| Crystal | System | Method | Remark | Result |
|---|---|---|---|---|
| amorphous TiO2 with 4.1 OH per nm², carrying the product of Mo(C6H6)2 → Mo(C6H6)* + C6H6 | reaction Mo(C6H6)* + H2 → MoH(C6H6)* + H* (with that H on an atom that held the fragment), 1.46 nm² cell | HSE06-D3(BJ)//r2SCAN+rVV10 | not checked against measurements; its electronic state is in doubt; one patch of a glass that a learned potential made; the precursor's own reaction is doubtful; the reference surface relaxed to a lower form | ΔE, separated reactants → adsorbed products 0.52 eV |
| bare CoSi2(111), ending in a Si-Co-Si trilayer | reaction Ru(tmm)(CO)3 → Ru(tmm)(CO)2* + CO* (Ru(tmm)(CO)3 = tricarbonyl(trimethylenemethane)ruthenium) at a full inhibitor layer of (dimethylamino)trimethylsilane (bound by SiMe3(NMe2) → SiC5H14N* + H*; 2.7 per nm²), 1.10 nm² cell, gas at 10 Pa | transition-state theory on r2SCAN+rVV10 | not checked against measurements; a higher saddle may lie on the way; a spectator ligand has slipped on or left its metal; from a constrained structure, not a true saddle; the top may be a constrained point on the way into the layer; with estimated vibrations | Arrhenius activation energy of the surface reaction starting from the adsorbed state at 250 °C 1.81 eV; lg(A/s⁻¹) for the forward reaction of the adsorbed reactant, T = 250 °C 10.7; log10 of the forward rate constant from the adsorbed state (s⁻¹) at 250 °C -6.8; log10(k_rev/s⁻¹) at 250 °C 12.3; log10 of the gross forward rate per site in s⁻¹ at 250 °C, not corrected for the reverse reaction -16.5 |